crystal  space group  system  method  remark  result
dissociation of adsorbed C2H6 into adsorbed C2H5 and H on Ru(10-15)  -  -  optB88-vdW//rev-vdW-DF2  the same calculation in rev-vdW-DF2 missed its lab check  barrier height from the adsorbed reactant to the transition state 0.52 eV; saddle-point energy with respect to the gaseous reactant 0.03 eV
amorphous Si3N4 with 4.3 NH2 and 4.3 NH per nm²  -  reaction N-H* + HfCl4 → N-HfCl3* + HCl at a full inhibitor layer of benzenethiol (bound by PhSH + NH2* → C6H5S* + NH3; 3.4 per nm²), 1.16 nm² cell, gas at 10 Pa  transition-state theory on ωB97M-V//r2SCAN+rVV10  not checked against measurements; its edge-sharing tetrahedra may be unusually reactive; one patch of a glass that a learned potential made; the slab has a lower form; with estimated vibrations  activation energy of the reaction from the adsorbed state, from the local Arrhenius slope at 250 °C 1.72 eV; log k (base 10, k in s⁻¹) for the surface reaction from the adsorbed state at 250 °C -5.8; log10 k_r (reverse reaction, k_r in s⁻¹) at 250 °C 11.6; log10 of the reactive uptake coefficient at 250 °C -18.1
Si–H oxidation reaction between Si(OH)F2-H and CH3C(O)OOH in water  -  3 extra explicit H2O, [etchant] = 1 M, multistep oxidation pathway  r2SCAN-D4/SMD//B3LYP-D4  this method missed its lab check  ΔG_RC relative to isolated reactants (T = 25 °C) 18.0 kJ mol⁻¹; Gibbs free energy difference ΔG at 25 °C of transition state 1 (Si-O formation accompanied by H transfer) with respect to the sum of the isolated reactants 24.5 kJ mol⁻¹; free-energy difference at 25 °C (first intermediate, an adduct, minus separated reactants) 22.7 kJ mol⁻¹; ΔG of the second intermediate vs. separated reactants (adduct, 25 °C) 25.0 kJ mol⁻¹; ΔG(TS3, Si–O formation) vs. separated reactants at 25 °C 47.8 kJ mol⁻¹; free energy of adduct intermediate IM3 with respect to the isolated reactants at 25 °C 16.4 kJ mol⁻¹
isolated system of one neutral chromium atom and one neutral krypton atom  -  lowest-energy electronic solution found, vs. two non-interacting atoms  scalar-relativistic PBE0  not checked against measurements  V(r = 1.2 Å) 53.94 eV; V(r = 1.3 Å) 36.33 eV; V(r = 1.4 Å) 24.72 eV; V(r = 1.5 Å) 16.93 eV; V(r = 1.6 Å) 11.66 eV; V(r = 1.8 Å) 5.681 eV
SiH on Ni-terminated delta-Ni2Si(100), cell setting b < a < c  -  slab area 1.05 × 10⁻¹⁴ cm² per cell  r2SCAN+rVV10//rev-vdW-DF2  not checked against measurements; lies above a mixture of thinner and denser layers in rev-vdW-DF2  mean formation energy per adsorbate at 3.8 per nm², against SiH4(g) and H2(g) -1.05 eV; mean formation energy per adsorbate at 5.7 per nm², against SiH4(g) and H2(g) -1.05 eV
zinc substituted for silicon at the (110) twin boundary in MnP-structured NiSi  -  areal solute density 2.94 atoms/nm²  r2SCAN  -  minimum Zn-Ni internuclear distance 2.40 Å; minimum Zn-Si internuclear distance 2.49 Å; net Bader charge of the Zn solute atom 0.33 e; change in grain boundary normal expansion with respect to the clean boundary -0.02 Å
non-crystalline In–Ga–Zn oxide with [In]:[Ga]:[Zn] = 1:3:2  -  Ga atom (neighbours O at 1.83, 1.85, 1.86 and 1.92 Å; nearest metal Zn at 3.08 Å; 4.72 Å from the defect) at an O vacancy (charge +1; the missing O was bonded to 2 In and 1 Ga; nearest metals In at 1.6 Å, In at 2.3 Å, Ga at 2.8 Å, Zn at 3.3 Å and Ga at 3.4 Å)  r2SCAN  a learned potential made the glass; this form is never the stable one in HSE06  s-projected atomic spin population (PAW sphere) 0.002 electrons; p-orbital spin population in the atom's PAW sphere 0.002 electrons; l = 2 spin population in the atom's PAW augmentation sphere 0.001 electrons
aqueous cleavage of the Si-O bond of Si(OPO(OH)2)(OSiH3)2-OSiH3 (a cluster model of SiO2) by OH⁻  -  3 additional explicit water molecules, 1 M etchant, associative mechanism  ωB97M-V/C-PCM//B3LYP-D4  this method missed its lab check  ΔG_RC relative to isolated reactants (T = 25 °C) -82.4 kJ mol⁻¹; Gibbs free energy difference ΔG at 25 °C of transition state 1 (Si-O formation accompanied by H transfer) with respect to the sum of the isolated reactants -56.0 kJ mol⁻¹; ΔG of the adduct intermediate with respect to the separate reactants at 25 °C -68.3 kJ mol⁻¹; Gibbs free energy ΔG at 25 °C of the second transition state, in which the Si–O bond breaks and H is transferred, referenced to infinitely separated reactants -43.0 kJ mol⁻¹; relative Gibbs energy of the post-reaction complex (25 °C, separated reactants as zero) -83.6 kJ mol⁻¹
clean copper (111) surface  -  reaction Ru(tmm)(CO)3 → Ru(tmm)(CO)2* + CO* (Ru(tmm)(CO)3 = tricarbonyl(trimethylenemethane)ruthenium) at a full inhibitor layer of 1,3-dimethylimidazol-2-ylidene (bound by IMe → C5H7N2* + ½ H2; 3.4 per nm²), 1.48 nm² of surface per supercell  optB88-vdW//r2SCAN+rVV10  not checked against measurements  final-state energy with products adsorbed, relative to reactants at infinite separation -0.22 eV
scandium substituted on the hafnium site at the 180° domain wall on (100) in ferroelectric Pca2_1 HfO2  -  tetragonal mode in phase across the wall, in-register polar layers, -1 charge state, defect position (0, 0, 0) in nonpolar parent cell units, one defect every 51 Å² of wall, non-crossing wall motion (O within its cation tetrahedron)  r2SCAN on r2SCAN+rVV10 geometries  not checked against measurements; the fixed cell favours places midway through a step; depends on the cell's width; uncorrected for its images' field, which can attract the wall  E_b (wall step through the defect, easier direction) 0.304 eV; barrier to the wall stepping through the defect in the less favourable direction 0.307 eV; highest overall energy barrier for domain-wall motion past the defect in the easier direction 0.334 eV; highest overall energy barrier for domain-wall motion past the defect in the harder direction 0.336 eV
single Pt adatom on free-standing graphene with a divacancy whose reconstruction gives three five-membered and three seven-membered rings  -  -  rev-vdW-DF2 on r2SCAN+rVV10 geometries  not checked against measurements  penetration barrier through the sheet from the landing site 3.05 eV
an isolated pair of neutral Mn and Mo atoms  -  lowest electronic state found, head-on collision, by centre-of-mass energy  scalar-relativistic CCSD(T)  not checked against measurements; less sure, as one determinant describes the pair poorly  distance of closest approach r_0 at E = 1 eV 1.765 Å; distance of closest approach r_0 at E = 3 eV 1.551 Å
diamond cubic Si  Fd-3m  Y on Si's site, charge 0, spin 1/2, about C1 symmetry, nucleus: Si with 4 Si at 2.34 to 2.36 Å, 5.27 Å from the atom with the most spin  DD-PBE0 on HSE06 geometries  sensitive to the k-mesh  Voronoi spin population of the atom 0.024 electrons
gaseous Si(CH2tBu)F3  -  name: trifluoro(neopentyl)silane  ωB97X-D3(BJ)  -  ZPE 4.375 eV
ferroelectric Pca21-phase Hf0.25Zr0.75O2 with uncompensated V_O (1.56% of O sites)  -  no applied stress, one SQS realization with cell contents Zr24Hf8O63  r2SCAN  not checked against measurements  one third of the trace of the static dielectric tensor at fixed strain 24.7; ε_∞ (mean) 5.17; static k value along the long a-axis at fixed strain 21.4; strain-clamped static dielectric constant ε_bb 26.7; ε_cc(0) at fixed strain, c being the polar axis 26.1
silanol-terminated SiO2 (α-cristobalite, (101) face) with 4.9 single ≡Si–OH sites per nm²  -  surface O atom (bonded to Si, and to Hf of the adsorbate; 0.2 Å below the adsorbate-free surface's top heavy atom) beside the adsorbed product of the step O-Hf(C5H5)(NMe2)2* + O3 → O-Hf(C5H5)(NMe2)(NMeCH2-OOOH)* (earlier: HfCp(NMe2)3 binds at O-H and loses NMe2 as HNMe2), adsorbed at a surface density of 0.61 × 10¹⁴ per cm²  PBEsol ΔSCF on r2SCAN+rVV10 geometries  its lab check passed, but had no case like this; the product may have lower forms  O 1s XPS peak position on a binding-energy scale zeroed at the adsorbate-free surface's vacuum level and calibrated with one measured line 536.70 eV; O 1s binding energy shift relative to the substrate peak -1.24 eV
Cl at the coincidence interface of Ru(0001) with Si-terminated 3C-SiC(111)  -  substituting for Ru 2.5 Å from the interface plane, one solute atom per 0.76 nm², matched at 4:3 surface cells, rotated by 30°, SiC strained by 1.4% and 1.4%  r2SCAN  not checked against measurements; an idealized interface, with no sites tried inside the SiC  segregation energy relative to a substitutional site in bulk Ru (negative = favorable segregation) -0.45 eV
bond scission of adsorbed CCHCHCHC that gives CHCHC* and CHC* on the Si-terminated (111) surface of NiSi2  -  -  harmonic transition-state theory on optB88-vdW//rev-vdW-DF2  the same calculation in rev-vdW-DF2 missed its lab check on barriers; the surface itself rearranges  log10 of the forward rate coefficient in s⁻¹ at 200 °C 0.1; log10 of the forward rate coefficient in s⁻¹ at 300 °C 2.3; log10 of the forward rate coefficient in s⁻¹ at 400 °C 3.9
magnesium oxide (MgO)  Fm-3m, No. 225  point defect V_{O}, charge +2, atom: O with 6 Mg at 2.06 to 2.19 Å, 2.9 Å from the defect  r2SCAN  -  ground-state q_Bader(O) -1.67 e; change in O Bader charge relative to the perfect crystal 0.00 e
F-43m GaAs host with magnesium incorporated at 3.12% of the gallium lattice positions (6.9×10²⁰ cm⁻³)  -  periodic dopants in the neutral charge state, lattice vectors of the r2SCAN-relaxed undoped host, spin-orbit effects omitted  r2SCAN  not checked against measurements  rigid-band E_V − E_F of the undoped host at the same hole density 0.225 eV; g(E_F) of the undoped host in the rigid-band model at equal hole concentration 4.7e+21 per eV per cm³
perovskite SrTiO3 with 1 Ti replaced by Hf in a supercell of 4 formula units  -  epitaxial (001) film, +3% in-plane biaxial strain, P2 symmetry, axes a_pc ≤ b_pc  r2SCAN+rVV10  not checked against measurements; for one orientation of the dopants; the cell is polar, so this may be a frozen ferroelectric's response; omits the quantum motion that keeps real SrTiO3 non-polar; includes local shifts around the defects  ionic polarization calculated from formal charges 24.7 μC/cm2
hydroxylated monoclinic HfO2(-111), with 2.3 terminal OH and 2.3 bridging OH per nm²  -  reaction O-H* + O-ZnEt* → (O)2Zn* + C2H6 (later ligand exchange; following O-H* + ZnEt2 → O-ZnEt* + C2H6; the grafted Zn is bonded to one O and one OH of the surface), 1.31 nm² cell  transition-state theory on r2SCAN+rVV10  this method missed its lab check on barriers  log10 k (k in s⁻¹) at 100 °C -9.2; log10 k (k in s⁻¹) at 200 °C -4.6; log10 k (k in s⁻¹) at 300 °C -1.6; log10 k (k in s⁻¹) at 400 °C 0.4
Ni(CH3N(CH2)CH2CH2N(CH3)CH3) adsorbed on Al/Ni-terminated NiAl(110)  -  -  r2SCAN+rVV10//rev-vdW-DF2  the same calculation in rev-vdW-DF2 missed its lab check  formation energy relative to Ni(s), CH4(g), NH3(g) and H2(g) 6.20 eV
wurtzite AlN with Li on 12.5% of the cation sites and Si on 25% of the cation sites  -  stress-free, one quasi-random Al30Si12Li6N48 cell  PBEsol  -  ε_⊥^S (static, E ⊥ c) 8.78; static dielectric constant along c at fixed strain 10.56
4H-silicon carbide  -  (V_{Si}–F_{i}) defect complex, 4H polytype, charge -2, spin 1/2, on the quasi-cubic site of Si, about Cs symmetry, nucleus: F with 1 C at 1.42 Å, part of the defect, 2.37 Å from the atom with the most spin  r2SCAN on HSE06 geometries  -  Voronoi spin population of the atom 0.040 electrons
the third intermediate in the aqueous cleavage of the Si-O bond of SiF3-OSiH3 (a cluster model of SiO2) by water (helped by NH4⁺)  -  3 further explicit waters, etchant at 1 mol/L, associative path; at this point: adduct  ωB97M-V/SMD//B3LYP-D4  -  bond order (Wiberg) of the Si–O linkage to the departing fragment 0.41; intrinsic atomic orbital (IAO) charge on the Si center 2.03 e; IAO-derived partial atomic charge on the O being displaced -0.86 e
reaction Ti(N(CH3)2)Cl2* → Ti(N(CH3)2)Cl* + Cl* on Al-terminated Al3Ti(110)  -  -  rev-vdW-DF2  -  r(Ti···Cl) of the scissile bond in the transition structure 3.25 Å; magnitude of the imaginary vibrational wavenumber at the saddle point, slab kept rigid 77 cm-1; net adsorbate charge at the transition state from Bader analysis -1.27 e; zero-point energy correction to the forward activation energy -0.04 eV
gas-phase electron-impact dissociative ionization AlCl3(NH3) + e⁻ → Cl⁺ + AlCl2(NH3) + 2e⁻  -  -  PBE0-D3(BJ)//ωB97X-D3(BJ)  not checked against measurements  E_th (thermochemical, 0 K) 18.19 eV
fcc-Ir(111)/Cl/fcc-Ir(111) with an interfacial Cl areal density of 3.5 nm⁻²  -  bottom to top, close-packed rows parallel, leads twinned  LAK + Landauer transport  the same calculation in r2SCAN missed its lab check on sharp joins of pure metals; an idealized interface  area-specific resistance 0.644 fΩ m²; mean electron reflectivity 54.5 %; conductance per area from the Landauer formula 0.8466 ×10¹⁵ S/m²
MoOCl3 adsorbed on Si-terminated Mo5Si3(110)  -  -  r2SCAN+rVV10//rev-vdW-DF2  the same calculation in rev-vdW-DF2 missed its lab check on binding energies; a bond is so stretched that an adsorbate may be little more than its pieces  free energy of adsorption with harmonic vibrational contributions at 200 °C and 10 Pa -2.01 eV; free energy of adsorption with harmonic vibrational contributions at 300 °C and 10 Pa -1.69 eV; free energy of adsorption with harmonic vibrational contributions at 400 °C and 10 Pa -1.38 eV
TaP  I41md  free-standing 1.74 nm thick (112) film, 16 atomic layers, unlike faces with the top one Ta-terminated  r2SCAN  not checked against measurements; magnetic here, unlike the bulk, perhaps spuriously  formation energy per atom relative to the parent bulk crystal at 0 K 0.266 eV/atom; energy relative to bulk, normalised to the nominal surface area (T = 0 K) 2.35 J/m2
AlN(0001) surface terminated by NH2 on three quarters of the top Al and by NH3 on the remaining quarter  -  reaction N-H* + HfI4 → N-HfI3* + HI, A = 1.00 nm², P = 10 Pa  transition-state theory on rev-vdW-DF2//r2SCAN+rVV10  this method missed its lab check on sticking probabilities; the polar slab has an unscreened field  activation energy of the reaction from the adsorbed state, from the local Arrhenius slope at 250 °C 0.33 eV; log k (base 10, k in s⁻¹) for the surface reaction from the adsorbed state at 250 °C 9.6; log10 of the reactive uptake coefficient at 250 °C 0.0